We ran r²SCAN+D3 on cubic SiP$_{2}$O$_{7}$ [Pa$\bar{3}$] and found that its theoretical band gap is 6.7 eV.

When rhombohedral Sb$_{2}$Te$_{3}$ [R$\bar{3}$m] is calculated with rVV10, the theoretical band gap is 0.0 eV. Experiment gives it a band gap of 0.3 eV (tetradymite, 298 K).